Calculated properties

a free-standing (001) film of 6 cation layers cut from polar orthorhombic (Pca21) HfO2, polar axis c, 1×2 cell, with 2 × (OH⁻ added on the positive face and H⁺ added on the negative face), doped with 1 Ba for Hf and 1 O vacancy per 52 Å² cell, dopants in the outermost cation layer at the polarization's positive face / one-shot HSE06 on r2SCAN+rVV10 orbitals and geometries (remark: not checked against measurements) / solution energy (taking up rock-salt BaO and giving off monoclinic HfO2) -1.886 eV per Ba